Formula & Space group & System & Method & Remark & Result \\
\hline
a-InZnO (In:Zn = 1:5) & - & Zn atom (bonded to 4 O; 2.59 Å from the defect) at two interstitial H from a split H2 (charge 0; as one H on metal and a hydroxyl; the metals nearest to either H are Zn at 1.7 Å, Zn at 1.7 Å, Zn at 2.3 Å, Zn at 2.4 Å and Zn at 2.6 Å) & r²SCAN & such values missed their lab check; a learned potential made the glass & C_Q(⁶⁷Zn) 23.4 MHz; EFG asymmetry parameter η 0.70 \\
orthorhombic antipolar HfO2 (space group No. 61, Pbca) containing neodymium on 6.25% of its cation sites and charge-balancing oxygen vacancies on 1.56% of its O sites & - & Hf30Nd2O63 SQS supercell, one configuration, matched to the polar phase's (001) plane at -2% biaxial strain, own lowest-energy orientation & r²SCAN & not checked against measurements & total energy relative to the ferroelectric orthorhombic (Pca2_1) film -37.2 meV per formula unit \\
antiferroelectric lead zirconate & - & Re at the Pb position (Re_Pb), at the 4h position with 8 O nearest neighbours, average bond length 2.73 Å & r2SCAN with HSE06 band edges & such peaks were too low in GaN & luminescence band maximum for radiative capture of a hole by the defect with charge +2 0.79 eV \\
oxygen ingress at the (111) face of rhodium & - & 14.2 oxygen adatoms per square nanometer (8 per cell), all left on the surface but the most weakly bound, which moves from its best buried site no deeper than 2.15 Å to its best site 2.15 to 4.3 Å deep & BEEF-vdW on rescaled rev-vdW-DF2 geometries & not checked against measurements & overall energy barrier without zero-point correction 1.56 eV \\
corundum (alumina) & - & Pd at the Al position (Pd_Al), charge -2, spin 1/2, about C1 symmetry, nucleus: O with 3 Al at 1.80 to 1.92 Å and 1 Pd at 2.30 Å, 2.3 Å from the atom with the most spin & HSE & the sign means little, as η is near 1 & eQV_zz/h at the ¹⁷O nucleus 2.21 MHz; EFG asymmetry parameter η 0.90 \\
a free-standing (001) film of 6 cation layers cut from polar orthorhombic (Pca21) HfO2 & - & polar axis c, with 1 HF taken up on each face per 26 Å² cell, faces named by its polarization as cut & r2SCAN+rVV10 & not checked against measurements; the film left that phase as it relaxed, and what it became depends on the search & percent change in the distance between cation planes 1 and 2 with respect to the bulk (counting from the positively polarized surface) 4.0 %; percent change in the distance between cation planes 3 and 4 with respect to the bulk (counting from the positively polarized surface) 4.1 %; percent change in the distance between cation planes 4 and 5 with respect to the bulk (counting from the positively polarized surface) 4.2 %; percent change in the distance between cation planes 5 and 6 with respect to the bulk (counting from the positively polarized surface) 4.3 % \\
divanadium nitride & #162 & vacancy-mediated Mg diffusion, replacing vanadium, with a vanadium-site vacancy as its partner & PBEsol on r2SCAN geometries & the same calculation in r2SCAN missed its lab check & Q at fixed vacancy concentration 2.58 eV \\
clean, distorted cubic TaN(100) surface & - & N atom (bonded to H and 2 C, and to Ta of the surface) of intact adsorbed HNMe2, coverage = 0.65/nm2 & r2SCAN on r2SCAN+rVV10 geometries & the thin slab distorts; the surface is metastable, as it has a lower form & Q_Bader of N (ground state) -1.19 e; atoms-in-molecules (AIM) charge on N with the core vacancy present and its charge counted -1.27 e; extra electrons in the adsorbate's Bader volumes with the core hole relative to the ground state (overestimate of charge transfer) 0.45 \\
Ge(100)-(2×1), with one SH and one H on each dimer, and every SH on the same side of the row & - & band of the Mo-O stretch of O bonded to Mo (the higher in wavenumber of 2 such; one mode per cell) at the reacting site after the step S-H* + MoO2Cl2 → S-MoO2Cl* + HCl, 1.3 nm² cell & GGA-PBEsol & not checked against measurements; the product may have lower forms & surface-normal component of the infrared intensity per cell 38 km/mol \\
amorphous SiO2 with 4.1 OH per nm² & - & reaction O-SiH2Me* + H2O → O-SiHMe(OH)* + H2 (co-reactant's ligand exchange; following O-H* + SiH3Me → O-SiH2Me* + H2; the grafted Si is bonded to one O of the surface), 1.45 nm² cell & r2SCAN+rVV10 & one patch of a glass that a learned potential made & saddle-point distance R(Si···O) of the bond formed in the reaction 1.79 Å; saddle-point distance R(H···O) of the bond formed in the reaction 1.43 Å; H···H distance at the TS (bond formation) 1.03 Å; transition-state O-H bond length, shorter of the two bonds broken 1.05 Å; interatomic O-H distance at the TS for the longer of two bonds that break 1.19 Å; saddle-point distance R(Si···H) of the bond broken in the reaction 1.74 Å \\
amorphous 1:2:1 indium-gallium-zinc oxide & - & H atom (of a hydroxyl; nearest O at 0.972 and 2.10 Å; its O has Ga at 1.96 Å (which has 5 O), Ga at 2.22 Å (5 O), In at 2.29 Å (4 O)) at interstitial H (charge -1; as a hydroxyl; nearest metals Ga at 2.5 Å, Ga at 2.5 Å, Ga at 2.8 Å, In at 2.8 Å and In at 3.0 Å) & r²SCAN & such values missed their lab check, which had only other elements; a learned potential made the glass; it may ionize in a larger cell; metals trap two of the electrons, and in HSE06 such forms are almost never as stable as charge +1; includes a lasting rearrangement of the glass & nuclear quadrupole coupling constant C_Q of ²H 0.276 MHz; EFG asymmetry parameter η 0.00 \\
a-InGaO (In:Ga = 1:2) & - & O atom (neighbours Ga at 1.86 Å (which has 4 O), In at 2.02 Å (4 O), In at 2.34 Å (5 O); 1.7 Å from the defect) at an O vacancy (charge +2; the missing O was bonded to 2 In and 1 Ga; nearest metals In at 1.6 Å, Ga at 2.6 Å, In at 2.6 Å, Ga at 3.1 Å and Ga at 3.6 Å) & LAK ΔSCF on r2SCAN geometries & not checked against measurements; a learned potential made the glass; includes a lasting rearrangement of the glass; without the cell's charged background, about 0.2 eV higher per unit of positive charge & core-electron binding energy shift ΔCEBE of O 1s from the O mean in the defect-free film 0.18 eV \\
dissociation of adsorbed CH3CH2OH into CH3CHOH* and H* on Ru(0001) bearing 1.3 2,3-dimethyl-1,3-butadiene per nm² & - & 1.59 nm² cell, dmbd: 2,3-dimethylbutadiene & harmonic transition-state theory on rev-vdW-DF2 & this method missed its lab check on clean surfaces' barriers & log₁₀ of the forward rate constant k_f (s⁻¹) at 200 °C 6.0; log₁₀ of the forward rate constant k_f (s⁻¹) at 300 °C 7.1; log₁₀ of the forward rate constant k_f (s⁻¹) at 400 °C 7.9; lg(k_rev/s⁻¹) at 300 °C, site-normalised, unit coverages 5.4 \\
otherwise H-terminated Si(001)-2×1 & - & band of the scissor of BH2 bonded to two Si (one mode per cell) at the reacting site after the step BH3(g) → BH2* + H* (at neighbouring atoms of two dimers in one row (bare Si and bare Si)), cell covering 2.4 square nanometres & GGA-PBEsol & not checked against measurements; the product may have lower forms & surface-normal component of the infrared intensity per cell 4.5 km/mol \\
a-InGaO (In:Ga = 1:1) & - & Ga atom (neighbours O at 1.86, 1.87, 2.00 and 2.03 Å; H at 1.65 Å; nearest metal In at 3.05 Å; 1.65 Å from the defect) at an O vacancy holding one H (charge +1; as H on metal; the missing O was bonded to 1 In and 2 Ga; nearest metals Ga at 1.9 Å, In at 2.2 Å, Ga at 2.4 Å, Ga at 2.9 Å and Ga at 3.5 Å) & r²SCAN & not checked against measurements; a learned potential made the glass; without the cell's charged background, about 0.2 eV higher per unit of positive charge; with the core hole its sign may differ & initial-state chemical shift of the Ga 1s binding energy from its mean in the defect-free film 0.35 eV; initial-state Ga 1s core-level shift (CLS) from the same atom's binding energy in the pristine structure 0.43 eV \\
zinc blende Si0.5Ge0.5 & - & Se at the Si position (Se_Si), ordered alloy, q = +1, S = 1/2, near-T_d & r2SCAN on HSE06 geometries & - & N↑ − N↓ summed over all Ge atoms 0.72 electrons; N↑ − N↓ summed over all Se atoms 0.03 electrons; N↑ − N↓ summed over all Si atoms 0.26 electrons \\